Calculated properties

According to PBEsol, WAs<sub>2</sub> (C2/m, monoclinic) ([010] axis strained by +3%, remaining dimensions unchanged) (remark: without LO-TO splitting) has a highest Γ-point phonon frequency of 284 cm^-1.
At the PBEsol level, ScAlPAs (P3m1) (remark: without LO-TO splitting) shows a highest Γ-point phonon frequency of 409 cm^-1.
At the PBEsol level, RbSiH2 (C2) (-1% biaxial strain in the (100) plane) (remark: without LO-TO splitting) shows a highest Γ-point phonon frequency of 1879 cm^-1.
At the r2SCAN level, ordered ZnS<sub>0.75</sub>Te<sub>0.25</sub> (R3m, rhombohedral) (remark: without LO-TO splitting) shows a highest Γ-point phonon frequency of 335 cm^-1.
According to SevenNet-0 (machine-learned potential), Mn<sub>3</sub>Al (Fm-3m, cubic) (remark: not the ground state; without LO-TO splitting) has a highest Γ-point phonon frequency of 327 cm^-1.
At the MACE-MPA-0 (machine-learned potential) level, ordered YCo<sub>2</sub>Al<sub>0.5</sub>Ga<sub>1.5</sub> (Amm2, orthorhombic) (at the lattice parameters of Y<sub>2</sub>Rh<sub>4</sub>AlGa<sub>3</sub>) (remark: without LO-TO splitting) shows a highest Γ-point phonon frequency of 305 cm^-1.
At the PET-OMAD-S (machine-learned potential) level, Y<sub>2</sub>AgSi (Fm-3m, cubic) (remark: without LO-TO splitting) shows a highest Γ-point phonon frequency of 229 cm^-1.
At the PBEsol level, GaAl4As5 (I-4) (remark: without LO-TO splitting) shows a highest Γ-point phonon frequency of 353 cm^-1.
At the PBEsol level, PtZnSi<sub>4</sub>N<sub>4</sub> (P4<sub>2</sub>/mcm, tetragonal) (remark: without LO-TO splitting) shows a highest Γ-point phonon frequency of 1308 cm^-1.
According to HSE06, Cd3ZnS3Te (Pm) (+0.5% biaxial strain in the (010) plane) (remark: without LO-TO splitting) has a highest Γ-point phonon frequency of 292 cm^-1.
At the PBEsol level, Cu<sub>2</sub>HgSiSeTe<sub>3</sub> (Cm, monoclinic) (ε_[100] = -2.4%, uniaxial) (remark: without LO-TO splitting) shows a highest Γ-point phonon frequency of 370 cm^-1.
According to PET-OMAD-S (machine-learned potential), HfAg (P4/nmm, tetragonal) (remark: without LO-TO splitting) has a highest Γ-point phonon frequency of 165 cm^-1.